Computed values

[r²SCAN+rVV10] NH2/H-terminated AlN(10-10) (one NH2 on each surface Al, one H on each surface N), band of the symmetric N-H stretch of weakly hydrogen-bonded NH2 bonded to Al (3 modes per cell) at the reacting site before the step N-H* + Hf(NEtMe)4 → N-Hf(NEtMe)3* + HNEtMe, 0.9 nm² surface cell: lowest harmonic frequency in the band = 3446 1/cm, harmonic frequency ω of the band's highest-frequency mode = 3457 1/cm
[r2SCAN] WC in P-6m2, free-standing 1.85 nm thick (0001) film, 13 atomic layers, both faces W-terminated, 300 K, current along [11-20] (remark: not checked against measurements): width-normalised Sharvin conductance GSh/W = 7.85 G₀/nm, conductance per unit cross-section in the ballistic limit = 0.329 ×10¹⁵ S/m², (G_bal/A)/(G_bal/A)_bulk = 1.25, conductivity relative to bulk at the same constant relaxation time = 1.25
[rev-vdW-DF2] freestanding 1T-HfS2 monolayer with one Ti adatom (remark: such values missed their lab check): ε(-1/-2) − Ev = 1.55 eV, Ec − ε(-1/-2) = -0.33 eV, (-1/-2) charge transition level relative to the vacuum level = -4.97 eV
[ωB97X-D3(BJ)] gaseous SbO2Br, name: bromodioxoantimony: zero-point vibrational energy = 0.162 eV
[PBEsol] Hf0.5Zr0.5O2 (polar orthorhombic Pca2₁) doped with Fe on 12.5% of the cation sublattice and charge-balanced by vacancies on 3.12% of O sites, all stresses relaxed to zero, one SQS model Hf14Zr14Fe4O62, homogeneous (not domain-wall) switching with polar and spacer layers swapped (remark: the same calculation in r2SCAN+rVV10 missed its lab check; an electronic state is unsure; real films switch at far lower fields): Ec,int from the path's maximum slope, forward direction = 12.0 MV/cm, backward intrinsic coercive field (maximum-slope estimate from the switching path) = 8.7 MV/cm
[r²SCAN+rVV10] a free-standing (110) film of 8 cation layers cut from polar orthorhombic (Pca21) ZrO2, polar axis c, at -3% biaxial strain, bare (remark: not checked against measurements; it may have no barrier to the lower form; only metastable): vertical distance from cation layer 7 to cation layer 8, counted from the face where the vacuum level is higher = 1.443 Å
[CCSD(T)//ωB97X-D3(BJ)] the gas-phase dissociative ionization e⁻ + CH2ClI → CH2I⁺ + Cl + 2 e⁻: thermochemical threshold at 0 K = 11.57 eV
[r²SCAN+rVV10] bare amorphous InGaZnO4, 1.16 nm² cell (remark: one patch of a glass that a learned potential made): Ev of the slab's upper half relative to E_vac = -7.22 eV, CBM of the slab's upper half vs. vacuum = -5.30 eV